Calculated properties

Crystal, Case, Theory, "Near-Fermi-level density of states (DOS, window half-width ≈ 0.2 eV) [states/eV per atom]"
BaIr4In6, "(001) film, ~10 Å thick, indexed on the ordered crystal's axes, outermost In replaced by Ga", r²SCAN, 0.625